First-principles data

Compound	Method	Remark	Reaction energy (electronic) [eV]	Reaction free energy at 200 °C with each gas at 1 bar [eV]	Reaction free energy at 300 °C with each gas at 1 bar [eV]	Reaction free energy at 400 °C with each gas at 1 bar [eV]
the reaction 1/8 [Al(N(CH3)2)3]2(g) + Cu(P(CH3)3)Cp(g) + 1/4 H2(g) → Cu(s) + 1/4 Al(N(CH3)2)2Cp(g) + 3/4 CpH(g) + P(CH3)3(g) + 1/4 CH3NCH2(g)	RPBE//rev-vdW-DF2	this method missed its lab check, putting depositions too far uphill	0.07	-0.60	-0.73	-0.85